Computed values

Calculations on a (1 1 0)-oriented KNaLa2V2O8 surface in No. 99 with r2SCAN yield a surface energy γ of 0.89 J m-2.

With r2SCAN, we obtain for the (0001) surface of BaCa7Mn15BeP16 in P3m1 (remark: may be polar) a surface energy γ of 1.50 J m-2.

Calculations on a (0 1 1)-oriented Cu2GeSeS2 surface in No. 44 with r2SCAN yield a surface energy γ of 0.41 J m-2.

Calculations on the (12-2) surface of NaScHfSe4 in P21/m with r2SCAN yield a surface energy γ of 0.40 J m-2.

Calculations on the (310) surface of cubic Hf3N4 in I-43d with r2SCAN yield a surface energy γ of 2.29 J m-2.

Calculations on a (1 5 1)-oriented TiVB3 surface in No. 63 with PBEsol yield a surface energy γ of 3.75 J m-2.

With r2SCAN, we obtain for a (0 1 -1)-oriented CuV2O6 surface in No. 2 a surface energy γ of 0.44 J m-2.

With r2SCAN, we obtain for a (0001)-oriented Sc7AlO12 surface in No. 148 a surface energy γ of 1.52 J m-2.

Calculations on a (1 1 0)-oriented Cs2Ba2Ca3H8S2 surface in No. 139 with r2SCAN yield a surface energy γ of 0.47 J m-2.

With r2SCAN, we obtain for a (01-12)-oriented W3Mo3Al2 surface in No. 155 a surface energy γ of 3.13 J m-2.

Calculations on a (1 1 0)-oriented NiAg6Al2 surface in No. 139 (ISPIN = 1) with r2SCAN yield a surface energy γ of 1.14 J m-2.

With r2SCAN, we obtain for a (0001)-oriented RbNbO2 surface in No. 194 (remark: may be polar) a surface energy γ of 1.93 J m-2.

Calculations on a (2 2 1)-oriented LiRhAl2 surface in No. 63 with r2SCAN yield a surface energy γ of 1.33 J m-2.

With r2SCAN, we obtain for a (1 0 0)-oriented Nd2CdTe4 surface in No. 227 a surface energy γ of 0.35 J m-2.

With r2SCAN+U, we obtain for a (0 0 1)-oriented BaLa2Fe2O7 surface in No. 136 a surface energy γ of 0.98 J m-2.

With r2SCAN, we obtain for a (1 5 0)-oriented MgSe surface in No. 63 a surface energy γ of 0.27 J m-2.

Calculations on the (11-1) surface of SrNb2Se4 in P21/m with r2SCAN+rVV10 yield a surface energy γ of 0.77 J m-2.

Calculations on the (20-23) surface of Cs2Ba in P63/mmc with r2SCAN+rVV10 yield a surface energy γ of 0.17 J m-2.

Calculations on the (-2 1 2) surface plane of In8Ge6O20(BO4)(PO4) in No. 1 with r2SCAN yield a surface energy γ of 1.03 J m-2.

With r2SCAN, we obtain for a (1 2 1)-oriented YAg4SnSb2Te8 surface in No. 12 (remark: perhaps lowered by a distortion) a surface energy γ of 0.34 J m-2.

Calculations on the (110) surface of Tl3TaSe4 in I-43m with r2SCAN+rVV10 (remark: may be polar) yield a surface energy γ of 0.61 J m-2.

With PBEsol, we obtain for a (0 0 1)-oriented TiTa6CrP8 surface in No. 35 (ISPIN = 1) a surface energy γ of 2.12 J m-2.

Calculations on a (0 0 1)-oriented Cu2AuTaTe4 surface in No. 111 with r2SCAN+rVV10 (remark: may be polar) yield a surface energy γ of 0.62 J m-2.

Calculations on a (1 1 1)-oriented Ag7AuP8N16 surface in No. 81 with r2SCAN (remark: may be polar) yield a surface energy γ of 1.42 J m-2.